DFT results

crystal  method  remark  φ$_{Bn}$ [eV]  φ$_{Bp}$ [eV]
NdS(100) [Fm$\bar{3}$m]/SrCaSn(001) [Pnma] interface  r2SCAN+rVV10 with HSE06 band edges  this method failed a lab check: a barrier's change between two metals on one substrate; 4f levels left out  0.43  0.19
CuAu$_{3}$(111) [Pm$\bar{3}$m]/BaPdS$_{2}$(110) [Cmcm] interface  r2SCAN+rVV10 with HSE06 band edges  this method failed a lab check: a barrier's change between two metals on one substrate  0.35  0.85